[HSE06] low quartz (silicon(IV) oxide), substitutional aluminum impurity at the silicon site next to a substitutional aluminum impurity at the silicon site, ground-state structure at each charge state q (remark: the supercell may bias an open shell's anisotropy; not checked against measurements): dE_f/dε_∥ ((001) biaxial strain, tension positive, charge state -1, EF = E_VBM) = -89 meV/%, rate of change of the formation energy with uniaxial-stress tensile strain along [100], q = -1, Fermi energy at the valence band edge, lowest value over orientations = -55 meV/%, maximum strain derivative of the defect formation energy over orientations, uniaxial tension along [100], charge state -1, Fermi level at the VBM = -32 meV/%
[HSE06] corundum (aluminum(III) oxide), substitutional technetium impurity at the aluminum site, ground-state structure at each charge state q (remark: the supercell may bias an open shell's anisotropy; not checked against measurements): dE_f/dε_∥ ((001) biaxial strain, tension positive, charge state +1, EF = E_VBM) = -95 meV/%, linear coefficient of E_f(ε) for uniaxial stress in the [100] direction, ε > 0 in tension, charge state +1, εF at the VBM = -33 meV/%